We ran r2SCAN on the (100) surface of BaCoSi (P4/nmm) (3.9 Å film) and found that its net magnetic moment μ is 0.12 Bohr magnetons per atom.